With rev-vdW-DF2, we obtain for the reaction CH3CNC* → CH2CNC* + H* on Ru(10-15) a length of the breaking C-H bond in the transition state of 1.61 angstrom, a magnitude of the imaginary frequency at the transition state in the rigid-slab approximation of 901 cm^-1, a transition-state net Bader charge of the adsorbate of -0.88 e and a ΔZPE‡ (forward) of -0.13 eV.